Cd₃STe₂ [I-4m2], (100) slab, film 4.5 angstroms in thickness
functional: DFT (PBEsol)
electron affinity: 3.8 eV

ordered Mg₀.₂Hg₀.₈S [R3m], (11-20) slab, film 6.3 angstroms in thickness
functional: DFT (PBE)
electron affinity: 4.5 eV

α-quartz germanium(IV) oxide, (0001) slab, film 9.5 angstroms in thickness
functional: r2SCAN meta-GGA
electron affinity: 5.2 eV

Al₃P₂As [Imm2], (010) slab, film 11.8 angstroms in thickness
functional: HSE06@PBE
electron affinity: 4.2 eV